{"compound": "Zr(NEtMe)4 adsorbed on fluorinated bixbyite In2O3(111), with 3.4 bridging F per nm²", "system": "molecular adsorption, coverage 0.56 nm⁻²", "method": "r2SCAN+rVV10", "remark": "a bond of the surface opens", "shortest N-In bond length between adsorbate and surface [Å]": 2.32, "shortest Zr-O bond length between adsorbate and surface [Å]": 2.29, "largest Zr-N bond length change upon adsorption [Å]": 0.189, "largest C-N bond length change upon adsorption [Å]": 0.035, "largest C-H bond length change upon adsorption [Å]": 0.013}